DFT results

rVV10 predicts that orthorhombic Pb2SO [Pmc21, #26] (remark: doubtful: the cell and its end members may not have kept one structure) has a ΔH_mix relative to PbO (Pbcm) and PbS (Pbcm) of 147.3 meV/atom.
rVV10 predicts that monoclinic Pb4SO3 [Pm, #6] (remark: doubtful: the cell and its end members may not have kept one structure) has a ΔH_mix relative to PbO (Pbcm) and PbS (Pbcm) of 152.6 meV/atom.